Simulation summary

- Rb3NbS4 in Pnma: r²SCAN+rVV10 formation energy per atom -1.47 eV atom⁻¹
- VZnAl2 in I-4m2, #119: r²SCAN formation energy per atom -0.22 eV atom⁻¹